| compound | case | functional | remark | result |
|---|---|---|---|---|
| Cu adatom on Al/Cu-terminated θ-CuAl2(101) | top atoms rearranged into the most stable geometry found in the bulk-terminated surface cell | r2SCAN meta-GGA | not checked against measurements; its lowest form is Cu on Al's site plus Al adatom; a lower path may exist; this form of the face wouldn't be stable in equilibrium; the path runs obliquely to this direction | Vineyard hopping prefactor ν across [-1-11] 11 THz; abs(ν‡), imaginary mode at the transition state, across [-1-11] 1.0 THz |
| aluminum adatom on the (331) face of fcc aluminum | unreconstructed surface | r2SCAN meta-GGA | not checked against measurements | Vineyard frequency prefactor, hop along [-110] 3.9 THz; magnitude of the imaginary mode frequency at the saddle point for the hop along [-110] 1.6 THz |
| Si_ad on Si-terminated I4/mmm Pt2Si(001) | unreconstructed surface, lowest-energy termination | r2SCAN meta-GGA | not checked against measurements; this ideal face wouldn't be stable in equilibrium | ν_HTST 2.0 THz; magnitude of the imaginary frequency along the reaction coordinate at the barrier top 3.1 THz |
| the Ni adatom on Si-terminated fluorite NiSi2(311) | ideal cut, lowest-energy termination | r2SCAN meta-GGA | not checked against measurements; its lowest form is Ni on Si's site plus Si adatom; a lower path may exist; a lower form of the defect may exist; this ideal face wouldn't be stable in equilibrium | Vineyard frequency prefactor, hop along [0-11] 81 THz; magnitude of the imaginary mode frequency at the saddle point for the hop along [0-11] 3.4 THz |